First-principles data

[r2SCAN+rVV10] α-cristobalite SiO2(101) with a single-silanol density of 4.9 nm⁻², band of the O-H stretch of OH bonded to Si (one mode per cell) at the reacting site after the step O-HfCl3* + H → O-HfCl2* + HCl (earlier: HfCl4 binds at O-H and loses Cl as HCl), supercell cross-section 1.6 nm² (remark: not checked against measurements; the product may have lower forms): IIR per cell (E ⊥ surface) = 44 km/mol
[rev-vdW-DF2] saddle-point configuration for an inward F hop at the Mo(100) surface, F areal density 1.3 nm⁻², path endpoints: lowest-energy sites on the surface and up to 2.15 Å below it: F z-coordinate relative to the top atoms of the clean slab (positive towards vacuum) = -2.45 Å, closest fluorine–molybdenum contact distance = 2.04 Å, net Bader charge of F = -0.81 e
[r2SCAN+rVV10] hydroxylated m-HfO2(-111) slab with 2.3 singly coordinated and 2.3 bridge-bonded OH groups per nm² of surface, C atom (in a molecule with no bond to the surface; bonded to 3 H and C; one of 2 alike) of intact adsorbed Ru(EtCp)2, surface concentration Γ = 0.76 nm⁻²: r(C-H) = 1.09 Å, carbon–carbon bond length = 1.53 Å, height z (z = 0 at the top heavy atom of the adsorbate-free surface) = 2.0 Å
[hybrid DFT (HSE06)] C (carbon) (No. 227), nitrogen on a lattice site (N_C), spin state with total moment 1 μB for defect charge 0 and 0 μB for defect charge -1 (remark: such barriers missed their lab check, and real ones can be far lower): classical electron capture barrier at charge 0 from the configuration coordinate diagram = 0.12 eV, Marcus barrier height for electron trapping at the defect with charge 0 = 0.11 eV
[DFT (r2SCAN)] TaN (tantalum mononitride) (No. 187), manganese substituting for nitrogen (Mn_N): Mn Bader charge = -0.72 e, magnetic moment on the Mn atom = 0 μ_B, Ω_rel = 10.6 Å3, closest Mn-N contact = 2.10 Å, closest Mn-Ta contact = 2.24 Å
[r2SCAN+rVV10] polar o-HfO2 co-doped on the cation sublattice with La (6.25%) and Ta (6.25%), (001)-oriented film at -2% epitaxial strain, biaxial, one Hf28La2Ta2O64 special quasirandom structure, uniform switching through the Pbcm phase, oxygen ions passing through the cation planes (remark: this method missed its lab check; real films switch at far lower fields): intrinsic coercive field from max. dE/dP along the path, forward switching = 17.4 MV/cm, backward intrinsic coercive field (maximum-slope estimate from the switching path) = 15.8 MV/cm
[DD-r2SCAN] Ge (germanium), vacancy–bismuth defect pair (V_Ge–Bi_Ge), energetically preferred configuration in each charge state: lowest principal value of the elastic dipole tensor for q = -2, EF = E_VBM (positive = expansive) = -5.0 eV, elastic dipole tensor, middle principal component, q = -2, EF at VBM, positive if the defect expands the lattice = -2.2 eV, elastic dipole tensor, max. principal value (q = -2, EF at VBM, > 0 for expansion) = 2.7 eV
[DFT (r2SCAN)] luzonite Ga3AlAs4 (P-43m), Na on Al's site, an ordered alloy (remark: the spin is unsure): unpaired electron count at charge 0 = 2, unpaired electron count at charge -1 = 1, unpaired electron count at charge -2 = 0.0, Na site-projected magnetic moment inside the PAW augmentation sphere, defect charge 0 = 0.02 μ_B
[G0W0@ωB97X-D3(BJ)//ωB97X-D3(BJ)] gaseous GaMe2(SiCl3), name: dimethyl(trichlorosilyl)gallium: electron binding energy of occupied level 1, numbered downward from the highest with degenerate levels taken together = 9.6 eV
[rev-vdW-DF2] AbbA–BccB–CbbC-stacked 3L InSe, bottom-up stacking notation, uppercase anions (remark: not checked against measurements; sensitive to the choice of valence shells): interlayer binding energy Eb per interface = 15.69 meV/Å^2
[rev-vdW-DF2] Mo(PF3)3* → Mo(PF3)2* + PF3* on the Mo/N-terminated β-Mo2N(001) surface (remark: an earlier saddle may be higher; further bonds break past the saddle): dTS(Mo-P), breaking bond = 3.85 Å, rigid-slab imaginary frequency at the first-order saddle point, given as a positive number = 23 cm⁻¹, Q_ads^TS (Bader, net) = -1.20 e, E_ZPE(TS) − E_ZPE(IS) = -0.05 eV
[r2SCAN + Landauer transport] substitutional Co on Si sites at the (113) twin boundary in C54 TiSi2, 2.79 solutes/nm², a < b < c setting (remark: this method missed its lab check on pure metals' clean boundaries; the solute changed the boundary's structure; may not be converged): change in specific resistance relative to the clean grain boundary = -0.010 fΩ m², ASR (area-specific resistance) = 1.66 fΩ m², average electron reflection coefficient = 50.0 %, Landauer conductance divided by cross-sectional area = 0.3004 ×10¹⁵ S/m²
[RPBE//rev-vdW-DF2] BH3* + Cl* -> BH2* + HCl* on W (110): activation energy relative to the separately adsorbed reactants = 2.10 eV
[r2SCAN+rVV10] rock-salt AlN co-doped with 12.5 at.% Be and 12.5 at.% Ge (cation basis), fully relaxed Al36Be6Ge6N48 supercell, one special quasi-random structure (remark: this method missed its lab check): ΔE relative to wurtzite = 431.3 meV per formula unit
[DFT (r2SCAN)] amorphous phase of In-Ga-Zn-O with 3:2:1 cation stoichiometry, O atom (bonded to 2 Ga and 1 Zn at 1.83 to 1.94 Å), non-defective cell, melt-quench realization 5 (remark: such values missed their lab check; a learned potential made the glass): ¹⁷O quadrupolar coupling constant C_Q = 5.74 MHz, EFG tensor asymmetry = 0.19
[hybrid DFT (HSE06)] corundum (aluminium oxide), silver interstitial (Ag_i), charge +2, spin 1/2, about Ci symmetry, nucleus: Al with 6 O at 1.82 to 1.99 Å, 3.71 Å from the atom with the most spin, mean of 2 alike: ²⁷Al nuclear quadrupole coupling constant (NQCC) = -3.00 MHz, asymmetry parameter of the electric-field-gradient (EFG) tensor = 0.82, spin density integrated over the atom's Voronoi cell = 0.002 electrons, net p-electron spin within the atom's projector augmented-wave sphere = 0.001 electrons, Nd↑ − Nd↓ in the atom's PAW sphere = 0.001 electrons